[GGA-PBEsol] In3GaN4 in R3m, (11-20) surface, 8.6 Å film: E_surf = 1.39 J/m²
[GGA-PBEsol] magnesium germanide (Mg₂Ge), (111)-oriented slab, thickness of about 11 Å, with substitution of the outermost Mg by Sn: calculated bandgap = 0.00 eV
[GGA-PBE] Fe-Co compound FeCo₂ in P3̄m1: net spin moment = 1.95 μ_B/atom
[MACE-MPA-0 (machine-learned potential)] InGa₃Te₂S₂ in P3m1, I_Te center (site 2 of 2), 1/8 substitution (remark: doubtful: it includes the strain energy of another functional's geometry): substitution energy E_sub = 0.16 eV
[GGA-PBEsol] cadmium mercury telluride (Cd₂Hg₃Te₅) in R3m, Al_Hg center (site 3 of 3), doped with 11.1% aluminum: cell parameter a = 4.628 Å, length of lattice vector c = 55.77 Å, mean dopant–neighbour distance over the 4 closest atoms = 2.665 Å, per-atom volume change ΔV/V0 = -0.280 %
[GGA-PBE] MgZn2O3 in P3m1, N substituting for O (next to 3 Mg and 1 Zn), 16.7% N: calculated E_gap (HOMO-LUMO) = 0.000 eV
[r2SCAN meta-GGA] Hg2ZnTe3 in Imm2: average volume per atom = 33.0 Å^3/atom
[PBE+D3(BJ)] 3R-MoS₂, nanosheet, 1L: E_form = -0.91 eV per atom
[r2SCAN meta-GGA] barium nitride (Ba₂N) in R3̄m, (112̄0) face, 5.9 Å thick: workfunction = 2.08 eV
[PBE+D3(BJ)] Sb₂S₃ in Pnma, nanosheet, 1L: cleaving energy = 0.58 J/m²
[AM05] FeB-type TiSi in Pnma, (001) surface, 5.0 Å film (remark: doubtful: it includes the strain energy of another functional's geometry): E_surf = 2.70 J/m²
[RPBE] RhCuAl2 in P4/mmm, (110) surface, 4.2 Å film (remark: doubtful: it includes the strain energy of another functional's geometry): E_surf = 1.39 J/m²
[rev-vdW-DF2] Sn2S3Se in Cm, sheet, 3 layers (remark: doubtful): ionisation energy = 6.21 eV
[GGA-PBEsol] delafossite AgInO₂, (112̄0) face, 4.9 Å thick: electron affinity (EA) = 4.47 eV
[PBE0] lithium cobalt fluoride (LiCoF₄) in P2₁/c, V_Li⁰ center, 36 atoms/cell (remark: not the ground state): calculated largest energy gap near the Fermi level = 2.372 eV, calculated E_gap (HOMO-LUMO) = 2.372 eV, total spin moment ms of the cell = 15 μ_B, largest local magnetic moment (spin contribution) = 3.093 μ_B
[PBE+D3(BJ)] VSnS4 in C2/m, sheet, 1 layer: net spin moment = 0.13 μ_B/atom
[GGA-PBEsol] marcasite-type RuTe2 in Pnnm, (010) surface, 12.8 Å film: E_surf = 1.17 J/m²
[GGA-PBE] hafnium tantalum silicide (HfTaSi) in Fmmm, (110) face, 6.7 Å thick: E_surf = 2.44 J/m²
[r2SCAN meta-GGA] Ni₂₀B₆Sn₃ in Fm3̄m, V_B⁰ center, 29 atoms/cell (remark: doubtful: the moment doesn't fit the electron count, so bands are partly filled on this k-mesh): total spin moment ms of the cell = 0.753 μ_B, largest local magnetic moment (spin contribution) = 0.065 μ_B
[GGA-PBE] ruthenium palladium silicide (RuPdSi₄) in R3̄m, (112̄0) face, 8.1 Å thick: mean nearest-neighbour distance = 2.430 Å, height difference between the highest and lowest nuclei in the film = 6.285 Å, shortest interatomic distance d_min = 2.358 Å
[GGA-PBEsol] cobalt nickel silicide (CoNiSi₄) in C2/m, (100) face, 18.5 Å thick: mean nearest-neighbour distance = 2.283 Å, height difference between the highest and lowest nuclei in the film = 16.75 Å, shortest interatomic distance d_min = 2.247 Å
[PBEsol+D3] gallium aluminum nitride (GaAl₂N₃) in P3̄m1, (112̄0) face, 7.3 Å thick (remark: doubtful: it includes the strain energy of another functional's geometry): E_surf = 3.35 J/m²
[DFT-LDA] H₂NiO₂ in P3̄m1, nanosheet, 2-layer slab: ionisation energy = 2.18 eV
[PBE+rVV10L] Sn₂Si₆Ge₃C₅ in Imm2: density of states within about 0.4 eV of the Fermi energy = 0.143 states/eV per atom